Calculated properties

When V2RuFe (P4/mmm) (+0.8% equibiaxial strain in (100)) is calculated with CHGNet 0.3.0 (machine-learned potential), the elastic strain energy is 0.572 meV per atom and the average in-plane normal stress (+ tensile, − compressive) is 0.902 GPa.
When ordered W0.5Mo0.5N (Imm2) ([010] axis strained uniaxially by +1.2%) is calculated with MACE-MPA-0 (machine-learned potential), the elastic strain energy is 3.635 meV per atom and the tension-positive uniaxial stress is 9.838 GPa.